vdW-DF-cx run on LaZnF5 (lanthanum zinc fluoride) (space group C2/c), neutral Cu interstitial (Cu_i), 28-atom supercell, referenced to the pure elements (remark: doubtful: it includes the strain energy of another functional's geometry) finished: formation energy E_f = 3.21 eV